Cu4Bi2O (P1) by r2SCAN+rVV10 -> density 9.33 g/cm³, energy above competing phases 55 meV/atom, cohesive energy 3.76 eV/atom, states at Fermi level 0.23 per eV per atom
NiB3 (P21) by DFT-r2SCAN -> density 4.91 g/cm³, energy above competing phases 83 meV/atom, cohesive energy 5.85 eV/atom, states at Fermi level 0.28 per eV per atom
Cr2Zn (Cmme) by DFT-r2SCAN -> density 6.94 g/cm³, cohesive energy 2.78 eV/atom, states at Fermi level 0.209 per eV per atom
ScIn4N5 (Cmc2_1) by DFT-r2SCAN -> density 6.22 g/cm³, energy above competing phases 60 meV/atom, cohesive energy 4.21 eV/atom
Ca5VP4 (P21/m) by DFT-r2SCAN -> density 2.69 g/cm³, energy above competing phases 110 meV/atom, cohesive energy 4.02 eV/atom
MgSn3Te4 (Pm-3m) by r2SCAN+rVV10 -> density 6.08 g/cm³, energy above competing phases 35 meV/atom, cohesive energy 3.21 eV/atom, states at Fermi level 0.01 per eV per atom
MgCr(O2)(PO4) (C2/m) by r2SCAN+U -> density 3.48 g/cm³, energy above competing phases 155 meV/atom
SrCuGaP2 (Imma) by DFT-r2SCAN -> density 4.83 g/cm³, cohesive energy 3.74 eV/atom
Co2Pd5PbSeS (I4mm) by DFT-r2SCAN -> density 10.32 g/cm³, energy above competing phases 154 meV/atom, cohesive energy 3.98 eV/atom, states at Fermi level 0.41 per eV per atom
Gd2MnCrO6 (P21/c) by r2SCAN+U -> density 7.54 g/cm³
MnNbP2O6 (P1) by r2SCAN+U+rVV10 -> density 4.12 g/cm³, energy above competing phases 127 meV/atom, states at Fermi level 0.06 per eV per atom
Mg5Mo2O8 (P-3) by r2SCAN+U -> density 4.78 g/cm³, energy above competing phases 17 meV/atom